First-principles data

Compound, Space group, Case, Theory, Result, experiment
zinc-blende gallium mononitride, "F-43m, cubic", +3% [111] uniaxial strain, LDA, "relative permittivity ε_r (electronic contribution, averaged over directions) 6.377", "unstrained GaN (zinc blende, F-43m): electronic permittivity = 5.35 (single crystal, 300 K)"
EuCdTi2O6, Fm-3m, at 12 GPa, r2SCAN, net spin moment 0.68 μ_B/atom, -
ordered Mg0.5Zn0.5O, "P3m1, trigonal", "biaxially strained by +1.5% in the (11-20) plane, cell otherwise fixed", PBE, average nearest-neighbor distance 2.015 Å; shortest O–neighbor distance in the first coordination shell 2.004 Å; d_max from O to its first coordination shell 2.030 Å, -
Mo1 Se1 Te1, -, free-standing 2D crystal, rev-vdW-DF2, frequency of the lowest Γ-point optical mode (negative values denote imaginary frequencies) 86.44 cm^-1, -
wurtzite ZnSe, P63mc, -2% biaxial strain in the (0001) plane, Stillinger-Weber (force field), E(ε) − E(0) 6.404 meV atom⁻¹; average in-plane stress (σ_xx + σ_yy)/2 (tensile > 0) -2.340 GPa, -
ordered GeS0.25Te0.75, "Pm, monoclinic", -, rev-vdW-DF2, a-axis lattice constant 4.309 Å; unit-cell parameter b 4.116 Å; lattice parameter c 11.91 Å; ρ 5.557 g/cm³; average nearest-neighbor distance 2.717 Å; lattice angle β of the conventional cell 93.73 degrees, -
Al1 Mo2 Ta1 W4, "P4/mmm, tetragonal", -, MACE-MPA-0 (machine-learned potential), mean atomic volume 16.0 Å³ per atom, -
matlockite-type CaFI, "P4/nmm, tetragonal", -, PBEsol, mean atomic volume 23.7 Å³ per atom, -